First-principles data

[DFT (PBE)] orthorhombic ordered AlP0.6As0.4 (100) surface in Imm2, 7.9 Å film: electron affinity = 4.2 eV
[PW91] alpha-cristobalite silica (100) surface, 10.1 Å film: electron affinity = 5.3 eV; vs experiment: SiO2 (amorphous): electron affinity = 0.9 eV (298 K)
[hybrid DFT (HSE06)] ZrTiO4 in Pmn21, (100) surface, 5.8 Å film: electron affinity = 2.9 eV
[HSE06@PBE] monoclinic ordered SnS1.5Se0.5 in Cm, nanosheet, 3 layers (remark: doubtful): electron affinity = 4.9 eV
[HSE06@PBE] Ga3AlAs3Sb in Cm, (010) surface, 4.1 Å film: electron affinity = 3.4 eV
[hybrid DFT (HSE06)] CdI2-type magnesium bromide, nanosheet, 1 layer: electron affinity = 2.1 eV
[DFT (PBEsol)] Ge3Si in P63mc, (10-10) surface, 13.7 Å film, hydrogen-capped: electron affinity = 3.7 eV
[DFT (PBE)] rhombohedral ordered Cd0.5Zn0.5Se0.5Te0.5 (11-20) surface in R3m, 19.7 Å film: electron affinity = 4.4 eV
[DFT (PBEsol)] hexagonal InAlS3 (10-10) surface in P6_3/mmc, 6.8 Å film: electron affinity = 4.8 eV
[DFT (PBE)] cubic sodium telluride (110) surface in Fm-3m, 7.8 Å film: electron affinity = 2.7 eV
[HSE03] orthorhombic TiWO5 (100) surface in Pmn2_1, 5.7 Å film: electron affinity = 5.1 eV
[hybrid DFT (HSE06)] thorite (thorium silicate), (110) surface, 5.0 Å film: electron affinity = 2.5 eV